H atom transfer from adsorbed Ni(C2H5)Cl to the Al-terminated Ni2Al3(10-11) surface, leaving Ni(C2H4)Cl* by harmonic transition-state theory on rev-vdW-DF2 (remark: this method missed its lab check on barriers; the barrier may be too low, as DFT didn't follow the whole path) -> log10 kf(200 °C) in s⁻¹ 10.0, log10 kf(300 °C) in s⁻¹ 10.5, log10 kf(400 °C) in s⁻¹ 10.8
the gas-phase ligand exchange Hf(CH3)3I + Al(CH3)3 → Hf(CH3)4 + Al(CH3)2I by CCSD(T)//ωB97X-D3(BJ) (remark: not checked against measurements) -> ΔHr(T = 298 K) 41.7 kJ mol⁻¹
Si(110) slab with the remaining surface sites capped by H atoms, reaction GeCl3* + H* → GeCl2* + HCl(g) (elimination from an adsorbed fragment; the group's Cl leaves with the other site's H) at two bonded surface atoms (Si-GeCl3 and Si-H), 1.25 nm² cell by r²SCAN+rVV10 (remark: the saddle may be that of another motion; so low a frequency is only rough) -> lower bound on the magnitude of the unstable-mode frequency at the transition state 25 cm⁻¹
w-AlN, substitutional Ti on the Al site adjacent to a H interstitial, net spin 1 μB at charge +1 and 0 μB at charge 0, in a metastable form at charge +1 by DD-r²SCAN (remark: one charge is never the lowest (negative U); such values missed their lab check) -> Eem for electron capture at q = +1 (vertical, if radiative) 3.57 eV, vertical photoionisation energy for electron release from charge state 0 5.96 eV, Eem for hole capture at q = 0 (vertical, if radiative) 0.69 eV, vertical optical transition energy for hole ionization at q = +1 3.08 eV